We ran r2SCAN meta-GGA on an O atom (neighbours Ga at 1.91 Å (which has 3 O), Zn at 1.95 Å (4 O), In at 2.16 Å (6 O); 2.86 Å from the defect) at an O vacancy with one H 2.2 Å away (charge 0; as H on metal; the missing O was bonded to 2 In and 1 Ga; the metals nearest to the vacant site are In at 1.7 Å, Ga at 1.9 Å, In at 2.9 Å, Zn at 3.2 Å and In at 3.4 Å) in amorphous In-Ga-Zn-O (In:Ga:Zn = 3:1:1) (remark: not checked against measurements; a learned potential made the glass; it may ionize in a larger cell; this form is never the stable one in HSE06) and found that its isotropic ¹⁷O hyperfine constant a_iso is -97.0 MHz, its principal value of A(¹⁷O) with the smallest magnitude is -81.0 MHz, its ¹⁷O hyperfine principal value (intermediate in magnitude) is -82.0 MHz and its oxygen-17 principal hyperfine parameter A of largest magnitude is -126 MHz. We ran HSE06 on r2SCAN geometries on one impact of a neutral 25 eV Ar atom on Si0.5Ge0.5(100)-(2×1), with one H on each dimer atom (incident along the normal, on a line that passes 0.67 Å from H 1.4 Å above the top and 1.18 Å from Ge at the top, slab at 0 K, at the moment of the greatest force on the projectile) (remark: not checked against measurements; one trajectory, not a mean) and found that its P.E. w.r.t. the resting slab and a non-interacting projectile is 9.89 eV. We ran PBEsol on r2SCAN geometries on a cadmium dopant on a titanium site (Cd_Ti) in RuTi (Pm-3m, cubic) (element-rich limits at μi = μi(pure element) or where a vacancy formation energy reaches zero, other compounds neglected) (remark: not checked against measurements; may not be converged with the cell's size) and found that its heat of solution of bulk cadmium at the Ru-rich limit is 0.44 eV and its heat of solution of bulk cadmium at the Ti-rich limit is 1.95 eV. We ran HSE06 hybrid DFT on a rhodium dopant on a titanium site (Rh_Ti) in tetragonal SrTiO3 (total magnetization (μB): 1 for q = 0, 0 for q = -1) (remark: depends on the cell's size; may include a distortion of the host itself; such values missed their lab check) and found that its emission bandwidth at 0 K for electron capture by a center of charge 0 is 0.55 eV. We ran DFT (PBEsol) on the band of the Mo-O stretch of O bonded to Mo (one mode per cell) at the reacting site after the step MoO2Cl2 → MoO2Cl* + Cl* on bare β-Ga2O3(010) (1.4 nm² cell) (remark: such values missed their lab check in r2SCAN+rVV10; other bonds also changed, which the equation doesn't show; the product may have lower forms) and found that its ν̃_harm is 1021 cm^-1. When the band of the Si-H stretch of SiH bonded to two Cl and Si (one mode per cell) at the reacting site after the step SiH2Cl2(g) → SiHCl2* + H* (at an adatom and the nearest rest atom (bare Si and bare Si)) on clean Si(111)(2×2) with adatoms (1.5 nm² supercell) is calculated with DFT (PBEsol) (remark: the product may have lower forms), the average length of the stretching bonds is 1.495 angstrom. We ran HSE06 on r2SCAN geometries on an O atom (bonded to 2 Ga and 1 Zn at 1.81 to 1.95 Å) in amorphous Ga-Zn oxide (Ga:Zn = 1:1) (defect-free, quenched sample 3) (remark: such values missed their lab check; a learned potential made the glass) and found that its NQCC C_Q for ¹⁷O is 6.26 MHz. When the fluorine interstitial (F_i) in B-Nb2O5 (C2/c, monoclinic) is calculated with DD-RSH-CAM (remark: a lower state may be missing; the guest may have taken a host atom's site; this method missed its lab check), the charge-state transition level (4+/3+) referenced to the VBM is 1.63 eV, the charge-state transition level (4+/3+) under the CBM is 3.19 eV, the charge-state transition level (3+/2+) referenced to the VBM is 1.93 eV, the charge-state transition level (3+/2+) under the CBM is 2.89 eV, the charge-state transition level (2+/1+) referenced to the VBM is 2.68 eV and the charge-state transition level (2+/1+) under the CBM is 2.13 eV. We ran r2SCAN ΔSCF on r2SCAN+rVV10 geometries on a surface O atom (bonded to H and 2 La; accepting an H bond from O; 0.2 Å above the adsorbate-free surface's top heavy atom) beside the adsorbed product of the step O-Ta(NMe2)4* + H2O → O-Ta(NMe2)3(OH)* + HNMe2 (earlier: Ta(NMe2)5 binds at O-H and loses NMe2 as HNMe2) on (0001)-oriented hexagonal La2O3 with a hydroxylated surface carrying 10.0 OH sites per nm² (at a coverage of 0.83/nm²) (remark: its lab check passed, but had no case like this; one of several forms of this termination; the surface is metastable, as it has a lower form; the substrate's O line converged slowly; the product may have lower forms; a little less sure, as it converged slowly) and found that its EB(O 1s) − EB(substrate O 1s) is 2.36 eV and its core-hole screening contribution to the O 1s BE shift relative to the substrate signal is 1.36 eV. We ran HSE06 hybrid DFT on a Si vacancy–H complex near the Si4O5N2/Si(001) interface (d_int = 1.0 Å (in Si, from interface #1)) (remark: one site in one model; the passivant doesn't stay bonded at the defect; the defect moves or rebonds away from this site; not checked against measurements) and found that its ΔE_pass (molecular H2 reference, EF at Si midgap, negative if exothermic) is -1.12 eV. We ran B3LYP-D4/C-PCM on the first transition state in the aqueous cleavage of the Si-O bond of SiF3-OSn(OH)3 (a cluster model of a silicate of Sn) by acid hydrolysis with H3O⁺ (3 further explicit waters, etchant at 1 mol/L, associative path; at this point: Si-O forms and H transfer) and found that its Si–O distance to the leaving group is 1.628 angstrom, its imaginary frequency magnitude is 615 cm^-1, its Si···O distance for the bond being formed is 1.854 angstrom and its ∠(incoming group···central atom–leaving group) is 91 degrees. When an I atom (bonded to 3 Pt of the surface; one of 2 alike) of reacted SiH2I2 (split into SiH (on Pt), H (on Pt) and 2 × I (on Pt)) on bare Pt(111) (coverage 0.94 per nm²) is calculated with RPBE ΔSCF on r2SCAN+rVV10 geometries (remark: its lab check passed, but had no case like this; other products may be lower), the binding energy of the I 3d5/2 photoemission line (zero at the Fermi level, calibrated using one measured line) is 619.63 eV. When CdSe (P63mc, hexagonal) (wurtzite, uniaxial tension along [0001], all other stress components relaxed) is calculated with r2SCAN meta-GGA, the true tensile stress at 15% strain is 8.45 GPa, the true tensile stress at 16.5% strain is 8.61 GPa, the true tensile stress at 17.5% strain is 8.60 GPa, the true tensile stress at 18.1% strain is 8.35 GPa, the true tensile stress at 18.8% strain is 8.08 GPa and the true tensile stress at 20% strain is 7.23 GPa. When the formation of MoNBr3* and HBr* from Mo(HBr)NBr3* on the Mo/N-terminated (001) facet of β-phase Mo2N is calculated with optB88-vdW//rev-vdW-DF2 (remark: the same calculation in rev-vdW-DF2 missed its lab check; the program warned about an electronic state; no saddle was found on the path), the ΔE_max of the proposed path vs. adsorbed reactant is 0.36 eV. We ran r2SCAN on HSE06 geometries on Be on B's site next to a vacancy of N in h-BN (P63/mmc) (at the measured lattice, charge -1, spin 1/2, about C2v symmetry, nucleus: N with 3 B at 1.44 to 1.45 Å, 3.35 Å from the atom with the most spin, mean of 4 alike) (remark: in a test radical the isotropic part was over 25% off the all-electron value) and found that its ¹⁴N isotropic hyperfine coupling constant is 2.30 MHz and its ¹⁴N anisotropic hyperfine constant b (A∥ = a + 2b) is 0.51 MHz. When an O atom (in CHO2; bonded to C, and to 2 Y of the surface) of reacted HCOOH (split into CHO2 (on Y) and H (on O)) on clean Y2O3(111) (bixbyite, space group Ia-3) (at a coverage of 0.52/nm²) is calculated with PBEsol ΔSCF on r2SCAN+rVV10 geometries (remark: its lab check passed, but had no case like this; other products may be lower), the O 1s core-level binding energy (CLBE, from the surface's pre-adsorption vacuum level, aligned to one measured peak) is 537.08 eV and the EB(O 1s) − EB(substrate O 1s) is 3.03 eV.